{"formula": "wurtzite Ga₀.₆₇Sc₀.₃₃N(0001) capacitor with W-terminated WN(0001) electrodes under short-circuit boundary conditions", "case": "8 cation monolayers (ML), ordered zigzag-chain arrangement of the rarer cation, NiAs-type WN lattice-matched to the film by strain, one domain", "xc": "LDA on r2SCAN+rVV10 geometries", "remark": "not checked against measurements; an interface reacted", "normal component of the electric field within the film (negative if directed against the polarisation) [MV/cm]": -0.1}
{"formula": "monoclinic P21/c HfO₂ (001) film sandwiched between short-circuited Pt(110) electrodes", "case": "single-domain abrupt model, 8 cation planes, clamped to the polar phase's lattice, twofold axis a along the polar phase's long axis, fcc Pt strained to the film", "xc": "LDA on r2SCAN+rVV10 geometries", "remark": "not checked against measurements; the electrode is strained by up to 6.2%; an electrode reconstructed", "magnitude of the film's internal electric field along the surface normal [MV/cm]": 0.0}
{"formula": "orthorhombic (Pca2_1) ZrO₂(001) ferroelectric capacitor with Mo(110) electrodes at zero bias", "case": "8 cation planes thick, bcc Mo strained to fit the film, abrupt single-domain model, polarization counted from cubic fluorite, with 1/2 F added for each outermost cation at its top interface, polarized away from the top interface", "xc": "PBEsol on r2SCAN+rVV10 geometries", "remark": "not checked against measurements", "normal component of the electric field within the film (negative if directed against the polarisation) [MV/cm]": -0.2}
{"formula": "zero-bias junction of w-Al₀.₆₇Sc₀.₃₃N(0001) with Ti-terminated TiN(111) on both sides", "case": "8 cation layers, zigzag-chain ordered alloy, rock-salt TiN lattice-matched to the film, abrupt monodomain, interfacial electrode metal plane at the top interface substituted by Nb, polarization directed away from the top interface", "xc": "RPBE on r2SCAN+rVV10 geometries", "remark": "not checked against measurements; the electrode is strained by up to 5.6%", "normal component of the electric field within the film (negative if directed against the polarisation) [MV/cm]": 5.6}
{"formula": "orthorhombic (Pca2_1) Hf₀.₅Zr₀.₅O₂(001) ferroelectric capacitor with Ti-terminated TiN(111) electrodes at zero bias", "case": "t = 8 cation layers, ordered alloy, B1 TiN strain-matched to the film, abrupt monodomain model, P = 0 for cubic fluorite, 1/2 excess O per outermost cation at the top interface, P pointing from bottom to top", "xc": "RPBE on r2SCAN+rVV10 geometries", "remark": "not checked against measurements", "normal component of the electric field within the film (negative if directed against the polarisation) [MV/cm]": -1.8}
{"formula": "orthorhombic (Pca2_1) Hf₀.₅Zr₀.₅O₂(001) ferroelectric capacitor with W(110) electrodes at zero bias", "case": "8 cation planes thick, ordered alloy, bcc W strained to fit the film, abrupt single-domain model, polarization relative to cubic fluorite, Pt replacing the metal in the top electrode's first plane, P pointing away from the top interface", "xc": "r2SCAN+rVV10", "remark": "not checked against measurements; an electrode reconstructed", "normal component of the electric field within the film (negative if directed against the polarisation) [MV/cm]": -1.1}
{"formula": "orthorhombic (Pca2_1) ZrO₂(111) ferroelectric capacitor with Ru(0001) electrodes at zero bias", "case": "6 cation planes thick, hcp Ru strained to fit the film, abrupt single-domain model, polarization counted from cubic fluorite, with 1/2 H added for each outermost cation at its top interface, polarized away from the top interface", "xc": "r2SCAN+rVV10", "remark": "not checked against measurements", "normal component of the electric field within the film (negative if directed against the polarisation) [MV/cm]": 0.9}
{"formula": "zero-bias junction of w-Al₀.₇₅Y₀.₂₅N(0001) with Hf-terminated HfN(111) on both sides", "case": "film thickness 8 cation planes, less abundant cation ordered in zigzag chains, rock-salt-structured HfN strained in-plane to match the film, atomically sharp interfaces, single-domain state", "xc": "PBEsol on r2SCAN+rVV10 geometries", "remark": "not checked against measurements", "normal component of the electric field within the film (negative if directed against the polarisation) [MV/cm]": 2.6}